{"formula": "Li2CrV3O8", "sg": "C2/m", "xc": "r2SCAN+U", "largest local moment [μ_B]": 2.39, "net magnetization [T]": 0.08, "energy gain of the FM state over the most stable alternative spin configuration [meV per magnetic atom]": -17}
{"formula": "CuMnF4", "sg": "Cc", "xc": "DFT (r2SCAN)", "largest local moment [μ_B]": 3.99, "net magnetization [T]": 0.64, "spin polarization ratio at the Fermi energy (absolute value) [%]": 100, "energy gain of the FM state over the most stable alternative spin configuration [meV per magnetic atom]": -33}
{"formula": "CmHfTa3C5", "sg": "P21/m", "xc": "DFT (r2SCAN)", "remark": "the magnetic order is undecided", "largest local moment [μ_B]": 6.31, "net magnetization [T]": 0.00, "spin polarization ratio at the Fermi energy (absolute value) [%]": 0.0, "energy gain of the FM state over the most stable alternative spin configuration [meV per magnetic atom]": -4}
{"formula": "CdIr2O6", "sg": "P-31m", "xc": "DFT (r2SCAN)", "largest local moment [μ_B]": 0.69, "net magnetization [T]": 0.00}
{"formula": "HfFeInAl4", "sg": "P4/mmm", "xc": "DFT (r2SCAN)", "largest local moment [μ_B]": 1.23, "net magnetization [T]": 0.00, "spin polarization ratio at the Fermi energy (absolute value) [%]": 0.0, "energy gain of the FM state over the most stable alternative spin configuration [meV per magnetic atom]": -27}
{"formula": "Co7Ge", "sg": "Im-3m", "xc": "DFT (r2SCAN)", "largest local moment [μ_B]": 2.10, "net magnetization [T]": 1.67, "spin polarization ratio at the Fermi energy (absolute value) [%]": 58, "energy gain of the FM state over the most stable alternative spin configuration [meV per magnetic atom]": 123}
{"formula": "V2O3F", "sg": "Amm2", "xc": "r2SCAN+U", "largest local moment [μ_B]": 1.46, "net magnetization [T]": 0.56, "energy gain of the FM state over the most stable alternative spin configuration [meV per magnetic atom]": 19.9}
{"formula": "spinel cadmium manganite", "xc": "r2SCAN+U+rVV10", "largest local moment [μ_B]": 3.34, "net magnetization [T]": 0.00, "energy gain of the FM state over the most stable alternative spin configuration [meV per magnetic atom]": -38}